First-principles data

crystal & symmetry & system & functional & result \\
\hline
D019 WCo$_{3}$ & - & (10$\bar{1}$0) slab, outermost layer 2 Co, subsurface WCo & DFT-r2SCAN & magnetic moment within the atomic spheres of the uppermost Co atoms 1.64 μ_B \\
gadolinium oxyfluoride & R$\bar{3}$m & (10$\bar{1}$1) slab, outermost layer F, subsurface Gd & DFT-r2SCAN & magnetic moment within the atomic spheres of the uppermost Gd atoms 6.80 μ_B \\
YCrB$_{4}$ & Pbam & (010) slab, outermost layer 2 B, subsurface Y & DFT-r2SCAN & magnetic moment within the atomic spheres of the uppermost Cr atoms 1.43 μ_B \\
Zn$_{2}$Ni$_{11}$O$_{13}$ & Immm & (011) slab, outermost layer half a plane of Ni, subsurface O, Ni, O, Zn, O, Ni, O, Ni, O, Ni, O and Ni & r2SCAN+U & magnetic moment within the atomic spheres of the uppermost Ni atoms 1.52 μ_B \\